DFT results

Formula	Symmetry	System	Theory	Remark	Formation enthalpy [eV]
tetragonal Ag2Cu4Ni	I4mm	Ni_Cu[0] (next to 12 Cu and 1 Ni), 35-atom simulation cell, with respect to the elemental phases	r2SCAN+rVV10	doubtful: it includes the strain energy of another functional's geometry	0.2